Simulation summary

- SnGe2(001) surface (I41/amd), film thickness: 18.0 Å, termination: H: DFT (PBEsol) work function 4.32 eV
- Cu2Al3(11-20) surface (P-3m1), thickness t = 6.1 Å: HISS work function 4.67 eV
- Hf2Pd2Au, film with its surfaces parallel to the (001) planes, thickness t ≈ 10 Å (ordered-cell indices), Cu substitution at the outermost Au sites: r2SCAN meta-GGA work function 4.17 eV
- NbZnGa(100) surface (P4/nmm), thickness t = 7.3 Å: optB88-vdW work function 4.25 eV
- PdCo2Ge2(101) surface (P4/mbm), thickness t = 8.8 Å: HSE06 hybrid DFT (remark: doubtful) work function 4.46 eV
- Ag3SF2 (Immm), (010) surface, 9.8 Å film: r2SCAN+SOC work function 5.30 eV
- TiSnSSe3, neutral S vacancy (V_S) (3-fold site) in a sheet, cell size N_atoms = 36: HSE06 hybrid DFT (remark: doubtful) work function 5.44 eV
- ScRhPtIn(100) surface (I-4m2), thickness t = 8.5 Å: HSE06 hybrid DFT work function 3.96 eV